Compound; Space group; System; Method; Remark; Result
cubic perovskite thallium manganese chloride; Pm-3m; neutral Tl vacancy defect, 30-atom simulation cell; HSE06; doubtful; "total spin magnetic moment of the cell 0.000 μ_B; largest on-site spin moment 4.541 μ_B"
Ga2Se2Te; I41md; As atom occupying a Te lattice site, substitution level 1/6; r2SCAN+D4; -; "total spin magnetic moment of the cell 1 μ_B; largest on-site spin moment 0.445 μ_B"
Ca3N3Nb; Cmcm; neutral Ca vacancy defect (4-fold site), 28-atom simulation cell; r2SCAN; doubtful: the moment doesn't fit the electron count, so bands are partly filled on this k-mesh; "total spin magnetic moment of the cell 0.667 μ_B; largest on-site spin moment 0.079 μ_B"
GaIn3SSe3; -; Cd atom occupying a Ga lattice site (next to 1 In, 1 S and 2 Se) in a sheet, substitution level 1/4; r2SCAN; -; "total spin magnetic moment of the cell 1 μ_B; largest on-site spin moment 0.115 μ_B"
Cu2MnS4Si; I-42m; In atom occupying a Si lattice site, substitution level 1/5; r2SCAN+rVV10; -; "total spin magnetic moment of the cell 24 μ_B; largest on-site spin moment 4.345 μ_B"
AlGa7Se5Te3; P3m1; Cl atom occupying a Se lattice site (site 2 of 5), substitution level 1/15; r2SCAN+D3(BJ)-ATM; doubtful; "total spin magnetic moment of the cell 0.250 μ_B; largest on-site spin moment 0.024 μ_B"
Al6BP7; R3m; neutral Al vacancy defect (site 5 of 6), 56-atom simulation cell; LDA; doubtful: the moment doesn't fit the electron count, so bands are partly filled on this k-mesh; "total spin magnetic moment of the cell 1.22 μ_B; largest on-site spin moment 0.579 μ_B"
CaO2Zn; Pnma; Ag atom occupying a Ca lattice site, substitution level 1/8; r2SCAN+rVV10; -; "total spin magnetic moment of the cell 1 μ_B; largest on-site spin moment 0.361 μ_B"
BF3Na2O4S; P-1; N atom occupying an O lattice site (site 2 of 4), 6.25% N doping; PBEsol; -; "total spin magnetic moment of the cell 1 μ_B; largest on-site spin moment 0.478 μ_B"
α-NiMoO4; C2/m; Nb substituting for Mo (site 2 of 2), 25% Nb; r2SCAN; -; "total spin magnetic moment of the cell 7 μ_B; largest on-site spin moment 1.644 μ_B"
As2Ga3In3P4; Pmm2; neutral As vacancy defect (next to 2 Ga and 2 In), 24-atom simulation cell; HSE06; doubtful; "total spin magnetic moment of the cell 0.000 μ_B; largest on-site spin moment 0.000 μ_B"
paraelectric barium aluminate; -; P atom occupying an O lattice site (5-fold site), substitution level 1/24; AM05; -; "total spin magnetic moment of the cell 1.001 μ_B; largest on-site spin moment 0.317 μ_B"
CeTe2; P4/nmm; neutral Te vacancy (8-fold site), 24-atom cell; PBEsol+SOC; doubtful; total spin magnetic moment of the cell 5.113 μ_B
Ba3O9SrTa2; P-3m1; Y atom occupying a Ta lattice site, substitution level 1/4; r2SCAN; -; "total spin magnetic moment of the cell 2 μ_B; largest on-site spin moment 0.642 μ_B"
H6K3Re; Fm-3m; Rb atom occupying a K lattice site (6-fold site), substitution level 1/12; PBEsol; -; "total spin magnetic moment of the cell 8 μ_B; largest on-site spin moment 1.792 μ_B"
B2CoO6Tl; R-3; Ni atom occupying a Co lattice site, substitution level 1/4; r2SCAN+rVV10; doubtful: the cells may be in different spin or electronic states, so their differences needn't come from the stated change; "total spin magnetic moment of the cell 13 μ_B; largest on-site spin moment 3.078 μ_B"